Simulation summary

| compound | symmetry | case | theory | remark | a_iso(⁹¹Zr) [MHz] |
|---|---|---|---|---|---|
| m-ZrO₂ | - | Vac_O-La_Zr associate, charge 0, spin 1/2, on the O site with 3 Zr at a mean 2.09 Å, about C1 symmetry, nucleus: Zr with 7 O at 2.04 to 2.29 Å, 3.46 Å from the atom with the most spin | PBEsol on HSE06 geometries | hardly checked against measurements for such a metal; much of the isotropic part may be the PAW potential's error; the isotropic part is numerically unsure by about 3 MHz; the orbital term is left out, and may be large; the isotropic part lacks core polarization | -9.18 |
| ordered Hf₀.₅Zr₀.₅O₂ | Pc, #7 | Hᵢ-Ta_Hf associate, polar orthorhombic phase, Hf and Zr in alternate (001) planes, charge +1, spin 1/2, about C1 symmetry, nucleus: Zr with 7 O at 2.04 to 2.25 Å, 3.46 Å from the atom with the most spin | r2SCAN on HSE06 geometries | hardly checked against measurements for such a metal; this charge is never the stable one; the isotropic part is numerically unsure by about 3 MHz; the isotropic part lacks core polarization; in a test radical the isotropic part was over 25% off the all-electron value | -9.37 |